DFT results

Calculations on As on N's site next to Mn on Ga's site in wurtzite GaN (P63mc) (charge +2, spin 1, about C3v symmetry, nucleus: Mn with 3 N at 1.80 to 1.81 Å and 1 As at 2.23 Å, part of the defect and with the most spin) with r²SCAN on HSE06 geometries (remark: not checked against measurements) yield a C<sub>Q</sub>(⁵⁵Mn) of 17.2 MHz.

Calculations on vacancy-compensated Zn-doped Pca2₁ ZrO<sub>2</sub>, Zn on 3.12% of cation sites and vacancies on 1.56% of O sites (clamped to the polar phase's (001) plane at 0% biaxial strain, in its own lowest orientation, one quasi-random Zr31ZnO63 cell) with DFT (r2SCAN) (remark: not checked against measurements) yield a shortest edge length of the pseudo-cubic unit cell of 5.070 Å, a pseudocubic lattice parameter b<sub>pc</sub>, with a<sub>pc</sub> ≤ b<sub>pc</sub> ≤ c<sub>pc</sub> of 5.109 Å and a longest pseudocubic lattice parameter of 5.280 Å.

With r²SCAN+rVV10, we obtain for a lone Au adatom on 1.5% biaxially compressed Ta(110) an adatom–Ta bond length (shortest) at the lowest-barrier diffusion transition state of 2.63 Å, a perpendicular height at the transition state for the most favourable hop, referenced to the clean surface's highest atom of 2.13 Å, a net Bader charge at the saddle point of the lowest-energy hopping path of -0.71 e and a magnitude of the adatom's Hirshfeld magnetic moment (spin only) at the easiest hop's transition state of 0.00 Bohr magnetons.

With r²SCAN molecular dynamics, we obtain for one impact of a neutral 25 eV Xe atom on reconstructed amorphous SiO<sub>2</sub> with F (incident along the normal, on a line that passes 0.56 Å from F 1.4 Å below the top and 0.92 Å from Si 2.3 Å below the top, slab at 0 K, at the moment of the greatest force on the projectile) (remark: one trajectory, not a mean; a learned potential made the glass) a force felt by the impacting particle of 12.3 eV/Å and a distance r from the incident particle to the nearest F atom of 2.05 Å.

With r²SCAN+rVV10, we obtain for a free-standing (001) film of 6 cation layers cut from polar orthorhombic (Pca21) ZrO2 (polar axis c, 1×2 cell, with 1 × (O²⁻ added on the positive face and O²⁻ taken off on the negative face) per 53 Å² cell) (remark: not checked against measurements; it may have no barrier to the lower form; only metastable) a bulk-referenced out-of-plane strain between cation planes 2 and 3 (labeled from the face with positive bound polarization charge) of -1.4 %, a bulk-referenced out-of-plane strain between cation planes 4 and 5 (labeled from the face with positive bound polarization charge) of 0.3 % and a bulk-referenced out-of-plane strain between cation planes 5 and 6 (labeled from the face with positive bound polarization charge) of 7.0 %.

Calculations on the elementary step C<sub>2</sub>H<sub>4</sub>_ad → 2 CH<sub>2</sub>_ad on Al-terminated Ni<sub>2</sub>Al<sub>3</sub>(10-11) with harmonic transition-state theory on rev-vdW-DF2 (remark: this method missed its lab check on barriers) yield a log10 of the forward rate constant in s⁻¹ at 200 °C of -4.2, a log10 of the forward rate constant in s⁻¹ at 300 °C of -1.2, a log10 of the forward rate constant in s⁻¹ at 400 °C of 1.0, a common logarithm of the rate constant of the back reaction in s⁻¹ per site, at 300 °C and unit coverages of -3.8 and a base-10 logarithm of the reactive sticking coefficient at 300 °C of -3.5.

Calculations on a Co atom occupying a La lattice site in hexagonal La<sub>2</sub>O<sub>3</sub> (net spin 6 μB at charge +2 and 5 μB at charge +1) with hybrid DFT (HSE06) (remark: the same atoms are lower as another defect; the spin is unsure; the host also self-traps holes; such energies were too low in their lab check) yield an optical ionization energy (vertical) for hole detrapping from charge +2 of 1.77 eV.

Calculations on the reaction Ni(CH2CHCH2)(Cp)* → Ni(CH2CHCH2)* + (Cp)* on Si-terminated NiSi2(111) precovered with 5.2 H per nm² (1.15 nm² cell) with harmonic transition-state theory on rev-vdW-DF2 (remark: this method missed its lab check on clean surfaces' barriers; DFT didn't follow the whole path; may be too fast, as any rise to the separated fragments isn't counted) yield a log10 of the forward rate constant in s⁻¹ at 200 °C of 8.4, a log10 of the forward rate constant in s⁻¹ at 300 °C of 9.4, a log10 of the forward rate constant in s⁻¹ at 400 °C of 10.1 and a log10 of the reactive sticking probability at 300 °C, assuming no blocking by the layer of 0.0.